DFT results

reaction RhCl3* + H* → RhCl2* + HCl* on Rh(111) precovered with 11.9 H per nm², surface cell area 1.01 nm²
functional: optB88-vdW//rev-vdW-DF2
remark: the same calculation in rev-vdW-DF2 missed its lab check on clean surfaces' barriers; the barrier may be too high, as the path starts above the reactants' lowest state; the barrier may be too low, as DFT didn't follow the whole path; DFT didn't follow the whole path
activation energy relative to the separately adsorbed reactants: 1.63 eV